| Formula | Space group | Case | Functional | Remark | Result |
|---|---|---|---|---|---|
| Co$_{3}$Si | P6$_{3}$/mmc | Ga$_{Si}$, 1 out of 6 | optB88-vdW | - | D(E) averaged from about 0.4 eV below to about 0.4 eV above E$_{F}$ 1.420 states/eV per atom; spin polarization ratio near the Fermi energy -45.84 %; net μ$_{spin}$ per cell 17.59 Bohr magnetons; largest single-site spin moment (m$_{max}$) 1.031 Bohr magnetons |
| MoW$_{3}$ | C2/m | Pb$_{Mo}$, 1 out of 8 | HSE06 | - | D(E) averaged from about 0.4 eV below to about 0.4 eV above E$_{F}$ 0.324 states/eV per atom |
| enargite AsCu$_{3}$S$_{4}$ | - | Te$_{Cu}$ (site 2 of 2), 1 out of 12 | rev-vdW-DF2 | - | D(E) averaged from about 0.4 eV below to about 0.4 eV above E$_{F}$ 0.335 states/eV per atom |
| CuPdTe$_{4}$ | P2/m | neutral H$_{i}$, periodic cell with 24 atoms | PBEsol | doubtful: this method may have relaxed the cell to another structure than the given one | D(E) averaged from about 0.4 eV below to about 0.4 eV above E$_{F}$ 0.521 states/eV per atom |
| Fe2RhPd | P4/mmm | In substituting for Pd, 1 in 8 | HSE06 | - | D(E) averaged from about 0.4 eV below to about 0.4 eV above E$_{F}$ 0.353 states/eV per atom; net μ$_{spin}$ per cell 0.001 Bohr magnetons; largest single-site spin moment (m$_{max}$) 3.589 Bohr magnetons |
| Cu$_{4}$LaPt | P$\bar{6}$m2 | Ni$_{Pt}$, 1 out of 6 | r2SCAN+rVV10 | - | D(E) averaged from about 0.4 eV below to about 0.4 eV above E$_{F}$ 0.456 states/eV per atom |
| Se$_{5}$Sr$_{4}$Y | I4/m | Hf$_{Sr}$, 1 out of 16 | HSE06 | - | D(E) averaged from about 0.4 eV below to about 0.4 eV above E$_{F}$ 0.197 states/eV per atom |
| CsCl-type ruthenium monosilicide | Pm$\bar{3}$m | Pb$_{Si}$, 1 out of 16 | PBEsol | - | D(E) averaged from about 0.4 eV below to about 0.4 eV above E$_{F}$ 0.194 states/eV per atom |
| Fe$_{7}$Ni$_{2}$Pt$_{3}$ | P2/m | - | HISS | doubtful: the cells may be in different spin or electronic states, so their differences needn't come from the stated change | D(E) averaged from about 0.4 eV below to about 0.4 eV above E$_{F}$ 0.299 states/eV per atom; spin polarization ratio near the Fermi energy -52.49 %; largest single-site spin moment (m$_{max}$) 3.417 Bohr magnetons |
| Si$_{6}$VW$_{2}$ | I4/mmm | - | r2SCAN+rVV10 | - | D(E) averaged from about 0.4 eV below to about 0.4 eV above E$_{F}$ 0.241 states/eV per atom |
| EuZn$_{11}$ | I4$_{1}$/amd | Au$_{Zn}$ (site 1 of 3), 1 out of 22 | r²SCAN | - | D(E) averaged from about 0.4 eV below to about 0.4 eV above E$_{F}$ 0.630 states/eV per atom; spin polarization ratio near the Fermi energy 69.32 %; net μ$_{spin}$ per cell 13.98 Bohr magnetons; largest single-site spin moment (m$_{max}$) 6.864 Bohr magnetons |
| Sn2Si6C7Ge | Cm | neutral Sn vacancy (site 2 of 2), 32-atom cell | r2SCAN-L | - | D(E) averaged from about 0.4 eV below to about 0.4 eV above E$_{F}$ 0.170 states/eV per atom |
| MoSi2-type Ti2Pd | I4/mmm | Y substituting for Pd, 1 in 9 | r²SCAN | - | D(E) averaged from about 0.4 eV below to about 0.4 eV above E$_{F}$ 0.887 states/eV per atom |
| alpha-bismuth | - | - | AM05 | doubtful | D(E) averaged from about 0.4 eV below to about 0.4 eV above E$_{F}$ 0.196 states/eV per atom |
| AgMg$_{4}$Pd$_{2}$Rh | R$\bar{3}$m | neutral Vac$_{Ag}$, periodic cell with 32 atoms | r²SCAN | - | D(E) averaged from about 0.4 eV below to about 0.4 eV above E$_{F}$ 0.387 states/eV per atom |
| Ta3MoS6Se2 | Imm2 | neutral Ta vacancy (next to 4 S and 2 Se), 24-atom cell | r2SCAN+D3(BJ) | - | D(E) averaged from about 0.4 eV below to about 0.4 eV above E$_{F}$ 0.562 states/eV per atom |
| Al$_{3}$CaGe | P1 | - | HSE06 | - | D(E) averaged from about 0.4 eV below to about 0.4 eV above E$_{F}$ 0.344 states/eV per atom |
| Ag$_{2}$Au$_{9}$Pd | P4/mmm | Zn$_{Au}$ (site 3 of 4), 1 out of 36 | LDA | - | D(E) averaged from about 0.4 eV below to about 0.4 eV above E$_{F}$ 0.291 states/eV per atom |
| CoIrO$_{6}$Pb | P312 | neutral F$_{i}$, periodic cell with 27 atoms | LDA | - | D(E) averaged from about 0.4 eV below to about 0.4 eV above E$_{F}$ 0.597 states/eV per atom |
| CoNi$_{3}$Pt$_{4}$Se$_{16}$ | P1 | - | r²SCAN | - | D(E) averaged from about 0.4 eV below to about 0.4 eV above E$_{F}$ 0.299 states/eV per atom |
| NbSi$_{6}$Ti$_{5}$ | Immm | As$_{Si}$ (site 1 of 3), 1 out of 12 | PBEsol | - | D(E) averaged from about 0.4 eV below to about 0.4 eV above E$_{F}$ 0.608 states/eV per atom |
| HfZrW2C4 | C2/m | - | r2SCAN+SOC | - | D(E) averaged from about 0.4 eV below to about 0.4 eV above E$_{F}$ 0.277 states/eV per atom |
| Bi$_{4}$La$_{8}$SnTe$_{3}$ | R$\bar{3}$m | - | r²SCAN | - | D(E) averaged from about 0.4 eV below to about 0.4 eV above E$_{F}$ 0.335 states/eV per atom |
| AsC$_{2}$Hf$_{4}$Te | P$\bar{6}$m2 | Zr$_{Hf}$ (site 1 of 2), 1 out of 16 | r²SCAN | - | D(E) averaged from about 0.4 eV below to about 0.4 eV above E$_{F}$ 0.295 states/eV per atom |